DFT results

r²SCAN run on IrNi3Sc2Ge4 (P-4m2, No. 115) finished: intensity reflection coefficient at 450 nm = 50 %, intensity reflection coefficient at 550 nm = 50 %, intensity reflection coefficient at 633 nm = 51 %, intensity reflection coefficient at 650 nm = 51 %
r²SCAN run on CoMg2La6N (I4/m, No. 87) finished: intensity reflection coefficient at 450 nm = 47 %, intensity reflection coefficient at 550 nm = 56 %, intensity reflection coefficient at 633 nm = 53 %, intensity reflection coefficient at 650 nm = 53 %
r²SCAN run on NiCuS2 (Pmn21, No. 31) finished: intensity reflection coefficient at 450 nm = 47 %, intensity reflection coefficient at 550 nm = 55 %, intensity reflection coefficient at 633 nm = 61 %, intensity reflection coefficient at 650 nm = 60 %
r²SCAN run on Rh7Y4As6 (Im-3m, No. 229) finished: intensity reflection coefficient at 450 nm = 41 %, intensity reflection coefficient at 550 nm = 52 %, intensity reflection coefficient at 633 nm = 52 %, intensity reflection coefficient at 650 nm = 51 %
r²SCAN run on SnGa3Ir4Y2 (P-4m2, No. 115) finished: intensity reflection coefficient at 450 nm = 53 %, intensity reflection coefficient at 550 nm = 54 %, intensity reflection coefficient at 633 nm = 55 %, intensity reflection coefficient at 650 nm = 55 %
r²SCAN run on Ni4La3Ge2 (C2/m, No. 12) finished: intensity reflection coefficient at 450 nm = 48 %, intensity reflection coefficient at 550 nm = 55 %, intensity reflection coefficient at 633 nm = 59 %, intensity reflection coefficient at 650 nm = 60 %
r²SCAN+rVV10 run on La4Sb2AsN2 (C2/m, No. 12) finished: intensity reflection coefficient at 450 nm = 31 %, intensity reflection coefficient at 550 nm = 27 %, intensity reflection coefficient at 633 nm = 25 %, intensity reflection coefficient at 650 nm = 26 %
r²SCAN run on PtCuAsSe2 (Cmc21, No. 36) finished: intensity reflection coefficient at 450 nm = 42 %, intensity reflection coefficient at 550 nm = 45 %, intensity reflection coefficient at 633 nm = 47 %, intensity reflection coefficient at 650 nm = 48 %
r²SCAN run on In2Rh2Ca (P4/mbm, No. 127) finished: intensity reflection coefficient at 450 nm = 45 %, intensity reflection coefficient at 550 nm = 47 %, intensity reflection coefficient at 633 nm = 56 %, intensity reflection coefficient at 650 nm = 55 %
r²SCAN run on Ga7InAu3 (R-3c, No. 167) finished: intensity reflection coefficient at 450 nm = 74 %, intensity reflection coefficient at 550 nm = 76 %, intensity reflection coefficient at 633 nm = 77 %, intensity reflection coefficient at 650 nm = 77 %
r²SCAN run on Sn4GaAu3Sr2 (P-4m2, No. 115) finished: intensity reflection coefficient at 450 nm = 50 %, intensity reflection coefficient at 550 nm = 53 %, intensity reflection coefficient at 633 nm = 56 %, intensity reflection coefficient at 650 nm = 57 %
r²SCAN run on ordered Mg0.5Zn2.5Ag2 (P4/mmm, No. 123) finished: intensity reflection coefficient at 450 nm = 71 %, intensity reflection coefficient at 550 nm = 72 %, intensity reflection coefficient at 633 nm = 75 %, intensity reflection coefficient at 650 nm = 75 %
r²SCAN run on Au3Mg5 (I4/mcm, No. 140) finished: intensity reflection coefficient at 450 nm = 79 %, intensity reflection coefficient at 550 nm = 82 %, intensity reflection coefficient at 633 nm = 83 %, intensity reflection coefficient at 650 nm = 84 %
r²SCAN run on Pt2CaSr2 (P4/mbm, No. 127) finished: intensity reflection coefficient at 450 nm = 42 %, intensity reflection coefficient at 550 nm = 45 %, intensity reflection coefficient at 633 nm = 45 %, intensity reflection coefficient at 650 nm = 46 %
r²SCAN run on CoThC2 (Amm2, No. 38) finished: intensity reflection coefficient at 450 nm = 43 %, intensity reflection coefficient at 550 nm = 45 %, intensity reflection coefficient at 633 nm = 45 %, intensity reflection coefficient at 650 nm = 44 %
r²SCAN run on Al4CuY5 (P4/mmm, No. 123) finished: intensity reflection coefficient at 450 nm = 56 %, intensity reflection coefficient at 550 nm = 58 %, intensity reflection coefficient at 633 nm = 59 %, intensity reflection coefficient at 650 nm = 58 %
r²SCAN run on DyNi2B2C (dysprosium nickel borocarbide) (I4/mmm, No. 139) finished: intensity reflection coefficient at 450 nm = 52 %, intensity reflection coefficient at 550 nm = 49 %, intensity reflection coefficient at 633 nm = 52 %, intensity reflection coefficient at 650 nm = 52 %
r²SCAN run on BaSrRu2Ge2 (P4mm) finished: intensity reflection coefficient at 450 nm = 37 %, intensity reflection coefficient at 550 nm = 38 %, intensity reflection coefficient at 633 nm = 41 %, intensity reflection coefficient at 650 nm = 40 %
r²SCAN run on Fe2YbP2 (I4/mmm, No. 139) finished: intensity reflection coefficient at 450 nm = 42 %, intensity reflection coefficient at 550 nm = 44 %, intensity reflection coefficient at 633 nm = 47 %, intensity reflection coefficient at 650 nm = 47 %
r²SCAN run on CaCu2 (Imma) finished: intensity reflection coefficient at 450 nm = 54 %, intensity reflection coefficient at 550 nm = 67 %, intensity reflection coefficient at 633 nm = 65 %, intensity reflection coefficient at 650 nm = 65 %
r²SCAN run on Ga2PdIr (P4/mmm, No. 123) finished: intensity reflection coefficient at 450 nm = 45 %, intensity reflection coefficient at 550 nm = 51 %, intensity reflection coefficient at 633 nm = 50 %, intensity reflection coefficient at 650 nm = 48 %
r²SCAN run on PdLaGe2 (Cmcm, No. 63) finished: intensity reflection coefficient at 450 nm = 45 %, intensity reflection coefficient at 550 nm = 50 %, intensity reflection coefficient at 633 nm = 50 %, intensity reflection coefficient at 650 nm = 51 %
r²SCAN run on Ni3Zn2Ge (P-3m1) finished: intensity reflection coefficient at 450 nm = 41 %, intensity reflection coefficient at 550 nm = 44 %, intensity reflection coefficient at 633 nm = 49 %, intensity reflection coefficient at 650 nm = 50 %
r²SCAN run on Au2MgSr2 (C2/m, No. 12) finished: intensity reflection coefficient at 450 nm = 63 %, intensity reflection coefficient at 550 nm = 68 %, intensity reflection coefficient at 633 nm = 69 %, intensity reflection coefficient at 650 nm = 70 %
r²SCAN run on PdNi3Sr2Sb4 (P-4m2, No. 115) finished: intensity reflection coefficient at 450 nm = 33 %, intensity reflection coefficient at 550 nm = 39 %, intensity reflection coefficient at 633 nm = 50 %, intensity reflection coefficient at 650 nm = 53 %
r²SCAN run on ordered LaGa1.5Al1.5 (Pm, No. 6) finished: intensity reflection coefficient at 450 nm = 60 %, intensity reflection coefficient at 550 nm = 62 %, intensity reflection coefficient at 633 nm = 66 %, intensity reflection coefficient at 650 nm = 66 %
r²SCAN run on CaSr2 (I4/mmm, No. 139) finished: intensity reflection coefficient at 450 nm = 59 %, intensity reflection coefficient at 550 nm = 75 %, intensity reflection coefficient at 633 nm = 75 %, intensity reflection coefficient at 650 nm = 74 %
r²SCAN run on WNb2Ta (F-43m, No. 216) finished: intensity reflection coefficient at 450 nm = 52 %, intensity reflection coefficient at 550 nm = 52 %, intensity reflection coefficient at 633 nm = 54 %, intensity reflection coefficient at 650 nm = 55 %
r²SCAN run on Zn7PdLa2 (P-4m2, No. 115) finished: intensity reflection coefficient at 450 nm = 58 %, intensity reflection coefficient at 550 nm = 62 %, intensity reflection coefficient at 633 nm = 65 %, intensity reflection coefficient at 650 nm = 66 %
r²SCAN run on Ru5Hf2B2As (P4/mbm, No. 127) finished: intensity reflection coefficient at 450 nm = 50 %, intensity reflection coefficient at 550 nm = 50 %, intensity reflection coefficient at 633 nm = 51 %, intensity reflection coefficient at 650 nm = 51 %
r²SCAN run on Ir2Ti2Sr (I4/mmm, No. 139) finished: intensity reflection coefficient at 450 nm = 44 %, intensity reflection coefficient at 550 nm = 44 %, intensity reflection coefficient at 633 nm = 46 %, intensity reflection coefficient at 650 nm = 46 %
r²SCAN run on RhNiFe2 (Cmmm, No. 65) finished: intensity reflection coefficient at 450 nm = 59 %, intensity reflection coefficient at 550 nm = 59 %, intensity reflection coefficient at 633 nm = 58 %, intensity reflection coefficient at 650 nm = 57 %